First-principles data

Task: estimate the WC result for the (10-10) surface of HfMo2N3 [P6322] (13.0 Å film) (remark: doubtful: it includes the strain energy of another functional's geometry).
Answer: E_surf 2.69 J/m^2

Task: estimate the vdW-DF2 result for a (101̄0)-oriented surface of Ga₃AuLa₃Ge₂ [P6̄2m, hexagonal] (6.3 Å thick) (remark: doubtful: it includes the strain energy of another functional's geometry).
Answer: E_surf 0.66 J/m^2